{"compound": "GaN(10-10) surface carrying 6.1 adsorbed hydrogen atoms per nm², with no adsorbates beforehand", "system": "surface area of 0.99 nm² per cell", "method": "r2SCAN+rVV10", "mean Bader charge of added H bonded to 1 N [e]": 0.37, "mean H-N bond length for added H bonded to 1 N [Å]": 1.020}
{"compound": "restructured a-Ta₂O₅ with OH groups after adsorption of 3.1 HCl molecules per nm²", "system": "surface area of 1.27 nm² per cell", "method": "r2SCAN+rVV10", "remark": "one patch of a glass that a learned potential made; the starting surface has a lower form", "mean Bader charge of added Cl bonded to 1 Ta [e]": -0.63, "mean Cl-Ta bond length for added Cl bonded to 1 Ta [Å]": 2.394}
{"compound": "rearranged, otherwise clean β-Si₃N₄(0001) slab with HF adsorbed at an areal density of 1.3 nm⁻²", "system": "surface area of 1.50 nm² per cell", "method": "r2SCAN+rVV10", "mean Bader charge of added H bonded to 1 N [e]": 0.41, "mean H-N bond length for added H bonded to 1 N [Å]": 1.015}
{"compound": "bare ZrO₂(001) (monoclinic, rearranged, 11.2 HBr adsorbed per nm²)", "system": "surface area of 1.07 nm² per cell", "method": "r2SCAN+rVV10", "remark": "a rebuilt layer, which a real surface needn't reach", "mean Bader charge of added Br bonded to 1 Zr [e]": -0.58, "mean Br-Zr bond length for added Br bonded to 1 Zr [Å]": 2.577}
{"compound": "otherwise bare NiSi(010) slab (Pnma, with b the smallest lattice parameter) carrying 28.3 F adatoms per nm²", "system": "surface area of 1.13 nm² per cell", "method": "r2SCAN+rVV10", "remark": "a rebuilt layer, which a real surface needn't reach; the starting surface has a lower form", "mean Bader charge of added F bonded to 1 Si [e]": -0.85, "mean F-Si bond length for added F bonded to 1 Si [Å]": 1.575}
{"compound": "initially bare SrO-terminated tetragonal SrTiO₃(001) surface with 2 Cl in place of each of 5.0 O per nm²", "system": "surface area of 1.21 nm² per cell", "method": "r2SCAN+rVV10", "remark": "a rebuilt layer, which a real surface needn't reach", "mean Bader charge of added Cl bonded to 3 Sr and 1 Ti [e]": -0.77, "average Cl–Ti bond distance of added Cl atoms bonded to 3 Sr and 1 Ti [Å]": 2.648, "mean Cl-Sr bond length for added Cl bonded to 3 Sr and 1 Ti [Å]": 2.900}
{"compound": "N/Nb(110) with 1.1 N atoms nm⁻² adsorbed on the originally clean surface", "system": "surface area of 0.92 nm² per cell", "method": "r2SCAN+rVV10", "mean Bader charge of added N bonded to 5 Nb [e]": -1.65, "mean N-Nb bond length for added N bonded to 5 Nb [Å]": 2.177}
{"compound": "4H-SiC(0001), with one H on each top Si atom, after replacing 9.2 H per nm² by Br", "system": "0.98 nm² cell", "method": "r2SCAN+rVV10", "remark": "a rebuilt layer, which a real surface needn't reach; on the hexagonally stacked one of this polytype's two terraces", "mean Bader charge of added Br bonded to 1 Si [e]": -0.70, "mean Br-Si bond length for added Br bonded to 1 Si [Å]": 2.205}
{"compound": "initially bare hexagonal La₂O₃(0001) after adsorption of 3.3 HBr per nm²", "system": "surface area of 1.20 nm² per cell", "method": "r2SCAN+rVV10", "remark": "a rebuilt layer, which a real surface needn't reach", "mean Bader charge of added Br bonded to 3 La [e]": -0.75, "mean Br-La bond length for added Br bonded to 3 La [Å]": 3.183}
{"compound": "Ge(111), with one H on each top Ge atom, after adsorbing 0.8 HCl per nm²", "system": "1.25 nm² cell", "method": "r2SCAN+rVV10", "remark": "a rebuilt layer, which a real surface needn't reach", "mean Bader charge of added H bonded to 1 Ge [e]": -0.35, "mean H-Ge bond length for added H bonded to 1 Ge [Å]": 1.551}
{"compound": "α-quartz SiO2(10-10) with 7.6 vicinal silanols per nm², after adsorbing 4.6 HF per nm²", "system": "surface area of 1.31 nm² per cell", "method": "r2SCAN+rVV10", "mean Bader charge of added H bonded to 1 O [e]": 0.64, "mean H-O bond length for added H bonded to 1 O [Å]": 0.997}
{"compound": "Cl/Pd(100) with 3.3 Cl atoms nm⁻² adsorbed on the originally clean surface", "system": "surface area of 1.21 nm² per cell", "method": "r2SCAN+rVV10", "remark": "its electronic state is in doubt; r2SCAN+rVV10's magnetism here may be an artefact", "mean Bader charge of added Cl bonded to 4 Pd [e]": -0.42, "mean Cl-Pd bond length for added Cl bonded to 4 Pd [Å]": 2.512}
{"compound": "bixbyite-type Y₂O₃(111) with 0.5 HBr per nm² adsorbed on the clean surface", "system": "surface area of 1.94 nm² per cell", "method": "r2SCAN+rVV10", "mean Bader charge of added H bonded to 1 O [e]": 0.58, "mean H-O bond length for added H bonded to 1 O [Å]": 0.962}
{"compound": "initially bare CoSi2(111), ending in a Si-Co-Si trilayer, after adsorbing 0.9 S per nm²", "system": "1.10 nm² cell", "method": "r2SCAN+rVV10", "mean Bader charge of added S bonded to 1 Co and 1 Si [e]": -0.97, "mean S-Co bond length for added S bonded to 1 Co and 1 Si [Å]": 2.265, "average S–Si bond distance of added S atoms bonded to 1 Co and 1 Si [Å]": 2.098}
{"compound": "GaAs(110) surface carrying 2.2 adsorbed oxygen atoms per nm², with no adsorbates beforehand", "system": "surface area of 1.35 nm² per cell", "method": "r2SCAN+rVV10", "remark": "a rebuilt layer, which a real surface needn't reach", "mean Bader charge (added O bonded to 1 As and 1 Ga, with at least one of those over 0.6 Å above it) [e]": -1.23, "mean O-Ga bond length (added O bonded to 1 As and 1 Ga, with at least one of those over 0.6 Å above it) [Å]": 1.865, "mean O-As bond length (added O bonded to 1 As and 1 Ga, with at least one of those over 0.6 Å above it) [Å]": 1.710}
{"compound": "initially bare W(110), after adsorbing 14.2 Br per nm²", "system": "0.85 nm² cell", "method": "r2SCAN+rVV10", "remark": "a rebuilt layer, which a real surface needn't reach", "mean Bader charge of added Br bonded to 1 W [e]": -0.46, "mean Br-W bond length for added Br bonded to 1 W [Å]": 2.499}